With hybrid DFT (HSE06), we obtain for ZnNaCs2F6 (Fm-3m, no. 225) (at a pressure of 4 GPa) a lowest optical phonon at the zone centre (negative if imaginary) of -271.2 cm⁻¹.

With DFT (r2SCAN), we obtain for Cd2K2OSe2 (C2/m, no. 12) a lowest optical phonon at the zone centre (negative if imaginary) of 63.34 cm⁻¹.

Calculations on AlGa3As3N (Pmm2, no. 25) (lattice parameters set to Ga3AlP3N values) with PET-OMat-S (machine-learned potential) yield a lowest optical phonon at the zone centre (negative if imaginary) of 42.85 cm⁻¹.

Calculations on PbCdAg2Te4 (I-42m, no. 121) with DFT (LDA) yield a lowest optical phonon at the zone centre (negative if imaginary) of 29.12 cm⁻¹.

With DFT-PBEsol, we obtain for ordered MgS0.2Se0.8 (I4/mmm, no. 139) ((001) in-plane biaxial strain of -0.75%) a lowest optical phonon at the zone centre (negative if imaginary) of 64.18 cm⁻¹, a mean electronic relative permittivity of 6.389, a long-wavelength refractive index (mean over directions) of 2.528 and a birefringence (extraordinary less ordinary index) of 0.000.

With DFT (r2SCAN), we obtain for NaCaScF6 (P3) a lowest optical phonon at the zone centre (negative if imaginary) of 61.56 cm⁻¹.

With DFT-PBEsol, we obtain for Al3Sc4N7 (R-3m, no. 166) a lowest optical phonon at the zone centre (negative if imaginary) of 108.5 cm⁻¹, a mean lattice thermal conductivity at 300 K of 19.20 W/(m K), a lattice thermal conductivity across the c axis at 300 K of 19.67 W/(m K), a lattice thermal conductivity along the c axis at 300 K of 18.25 W/(m K) and a mean lattice thermal conductivity at 300 K with a single isotope of each element of 19.20 W/(m K).

Calculations on SrCa2As2 (P-3m1) with optB88-vdW yield a lowest optical phonon at the zone centre (negative if imaginary) of 95.86 cm⁻¹.

Calculations on AlGa2AsSb2 (P3m1, no. 156) with hybrid DFT (HSE06) yield a lowest optical phonon at the zone centre (negative if imaginary) of 47.87 cm⁻¹.

Calculations on Ga2CaS2Te2 (C2, no. 5) with DFT-PBEsol yield a lowest optical phonon at the zone centre (negative if imaginary) of 43.73 cm⁻¹, a mean electronic relative permittivity of 6.816 and a long-wavelength refractive index (mean over directions) of 2.611.

Calculations on Al5P3Sb2 (R3m) with PET-OMAD-S (machine-learned potential) yield a lowest optical phonon at the zone centre (negative if imaginary) of 41.28 cm⁻¹, a mean lattice thermal conductivity at 300 K of 22.03 W/(m K), a lattice thermal conductivity across the c axis at 300 K of 26.60 W/(m K), a lattice thermal conductivity along the c axis at 300 K of 12.89 W/(m K) and a mean lattice thermal conductivity at 300 K with a single isotope of each element of 22.25 W/(m K).

Calculations on AlSeI (C2/m) with HSE06+D3 yield a lowest optical phonon at the zone centre (negative if imaginary) of 26.93 cm⁻¹.

Calculations on NiPtW (I4mm, no. 107) with DFT-PBEsol yield a lowest optical phonon at the zone centre (negative if imaginary) of 116.7 cm⁻¹, a resistivity from phonons at 300 K (in the basal plane) of 12.97 μΩ cm, a resistivity from phonons at 300 K (along c) of 21.09 μΩ cm, an electron-phonon coupling constant λ of 0.409 and an electrons' mean free path at 300 K of 5.423 nm.

With rVV10, we obtain for Ca2LaC2 (R-3m) a lowest optical phonon at the zone centre (negative if imaginary) of 41.19 cm⁻¹.

Calculations on ZnRuTi2 (P4/mmm, no. 123) (+2% strain along the [001] axis, no transverse cell relaxation) with PET-OMAD-S (machine-learned potential) yield a lowest optical phonon at the zone centre (negative if imaginary) of 131.9 cm⁻¹.

With hybrid DFT (HSE06), we obtain for WTiSi (P4/nmm, no. 129) a lowest optical phonon at the zone centre (negative if imaginary) of 115.0 cm⁻¹.

With PET-OMat-S (machine-learned potential), we obtain for AlIn5N4As2 (P3m1, no. 156) a lowest optical phonon at the zone centre (negative if imaginary) of 23.83 cm⁻¹.

Calculations on NbVC (R3m, no. 160) with DFT-PBEsol yield a lowest optical phonon at the zone centre (negative if imaginary) of 224.9 cm⁻¹.

Calculations on CdPbGeO4 (Pmc21) (-0.8% biaxial strain in the (100) plane) with DFT-PBEsol yield a lowest optical phonon at the zone centre (negative if imaginary) of 55.53 cm⁻¹.

Calculations on ZrMoS4 (Pmmn) with GFN1-xTB (tight binding) (remark: doubtful: it relaxed to a cell whose proportions differ from the given one's by over 8%) yield a lowest optical phonon at the zone centre (negative if imaginary) of 24.94 cm⁻¹.

With HSE06+D3(BJ), we obtain for Ca2GeI6 (R-3m, no. 166) a lowest optical phonon at the zone centre (negative if imaginary) of 17.42 cm⁻¹.

Calculations on LaH2Br (R-3m) (at 1.5 GPa) with DFT (LDA) yield a lowest optical phonon at the zone centre (negative if imaginary) of 44.81 cm⁻¹.

With PET-OMat-S (machine-learned potential), we obtain for Mo2ZrSiC4 (P3m1, no. 156) ((10-10) in-plane biaxial strain of +1%) a lowest optical phonon at the zone centre (negative if imaginary) of 88.06 cm⁻¹.

With DFT (LDA), we obtain for Rb2TlI3 (Immm) (-0.75% biaxial strain in the (001) plane) a lowest optical phonon at the zone centre (negative if imaginary) of 24.10 cm⁻¹.